Computed values

SrCaLa4C2Sn2 (space group No. 139); HISS (remark: doubtful: the cell and its end members may not have kept one structure); energy of mixing from CaLa2CSn and SrLa2CSn in the P4/mmm structure: 2.416 meV/atom